Computed values

the reaction CH3CH(CH3)OH* → CH3C(CH3)OH* + H* on Mo(110) precovered with 1.7 PhEt per nm², 1.75 nm² cell, PhEt: ethylbenzene / RPBE//rev-vdW-DF2 (remark: the search may have missed a lower arrangement of the layer; any barrier to entering the layer is left out) / energy of the transition state relative to the gas-phase reactant: 1.55 eV